First-principles data

dimer-reconstructed Si(100)-(2×1) surface with each dimer atom capped by one Cl, etch step (*Si)2(*SiCl)Si• + BCl3(g) → (*Si)2(*SiCl)SiCl + BCl2(g) (the dangling bond taking Cl from BCl3), cell area 1.18 nm² by transition-state theory on r2SCAN+rVV10 (remark: this method missed its lab check on barriers; semilocal DFT tends to lower or remove radicals' barriers; the products lie above the transition state) → log10 of the rate of crossing the barrier in s⁻¹ (from the gas at 1 Torr, per free site, 25 °C) -10.2, log10 of the rate of crossing the barrier in s⁻¹ (from the gas at 1 Torr, per free site, 250 °C) -4.8, log10 of the rate of crossing the barrier in s⁻¹ (from the gas at 1 Torr, per free site, 600 °C) -1.7, log10 of the rate constant of crossing the barrier in s⁻¹ (from the adsorbed state, 25 °C) -3.9, log10 of the rate constant of crossing the barrier in s⁻¹ (from the adsorbed state, 250 °C) 3.2, log10 of the rate constant of crossing the barrier in s⁻¹ (from the adsorbed state, 600 °C) 7.0
(101) surface of α-cristobalite SiO2 with 4.9 Q³ silanols per nm², reaction O-H* + AlHMe2 → O-AlMe2* + H2 (first ligand exchange), simulation cell of area 1.63 nm² by transition-state theory on rev-vdW-DF2//r2SCAN+rVV10 (remark: r2SCAN+rVV10 missed its lab check on barriers) → log10 of the rate of crossing the barrier in s⁻¹ (from the gas at 1 Torr, per free site, 400 °C) 4.2, log10 of the rate constant of crossing the barrier in s⁻¹ (from the adsorbed state, 100 °C) 5.9, log10 of the rate constant of crossing the barrier in s⁻¹ (from the adsorbed state, 200 °C) 7.3, log10 of the rate constant of crossing the barrier in s⁻¹ (from the adsorbed state, 300 °C) 8.3, log10 of the rate constant of crossing the barrier in s⁻¹ (from the adsorbed state, 400 °C) 9.0
β-Si3N4(0001) with 6.0 NH2 and 6.0 NH per nm², etch step (*N)2(*NH)ZrF + H2O(g) → (*N)2ZrF(OH)···*NH2 (H2O adding across the Zr-N back bond (to *NH); Zr in place of the reacting Si atom; the site also has a dative bond to *NH), 1.50 nm² cell by transition-state theory on r2SCAN+rVV10 (remark: this method missed its lab check on barriers) → log10 of the rate of crossing the barrier in s⁻¹ (from the gas at 1 Torr, per free site, 250 °C) 4.9, log10 of the rate of crossing the barrier in s⁻¹ (from the gas at 1 Torr, per free site, 600 °C) 3.5, log10 of the rate constant of crossing the barrier in s⁻¹ (from the adsorbed state, 25 °C) 6.8, log10 of the rate constant of crossing the barrier in s⁻¹ (from the adsorbed state, 250 °C) 9.5, log10 of the rate constant of crossing the barrier in s⁻¹ (from the adsorbed state, 600 °C) 10.9
Ge(001)-(2×1):H surface, apart from the reacting sites, reaction H2O(g) → OH* + H* (dissociative adsorption) at the two atoms of one dimer (bare Ge and bare Ge), surface supercell of 2.56 nm² by transition-state theory on r2SCAN+rVV10 (remark: this method missed its lab check on barriers) → log10 of the rate of crossing the barrier in s⁻¹ (from the gas at 1 Torr, per free site, 300 °C) 2.1, log10 of the rate of crossing the barrier in s⁻¹ (from the gas at 1 Torr, per free site, 400 °C) 2.1, log10 of the rate of crossing the barrier in s⁻¹ (from the gas at 1 Torr, per free site, 500 °C) 2.1, log10 of the rate constant of crossing the barrier in s⁻¹ (from the adsorbed state, 300 °C) 7.3, log10 of the rate constant of crossing the barrier in s⁻¹ (from the adsorbed state, 400 °C) 8.0, log10 of the rate constant of crossing the barrier in s⁻¹ (from the adsorbed state, 500 °C) 8.5
(2×1) phase of Cl-covered Si(001), reaction SiH4(g) + Cl* → SiH3* + HCl(g) (exchange with a surface group; the two bonds swap partners) at a surface Ge atom next to Ge, surface supercell of 2.36 nm² by transition-state theory on HSE06-D3(BJ)//r2SCAN+rVV10 (remark: not checked against measurements; other bonds change too) → log10 of the rate of crossing the barrier in s⁻¹ (from the gas at 1 Torr, per free site, 400 °C) -7.6, log10 of the rate of crossing the barrier in s⁻¹ (from the gas at 1 Torr, per free site, 600 °C) -5.1, log10 of the rate of crossing the barrier in s⁻¹ (from the gas at 1 Torr, per free site, 800 °C) -3.5, log10 of the rate of crossing the barrier in s⁻¹ (from the gas at 1 Torr, per free site, 1000 °C) -2.4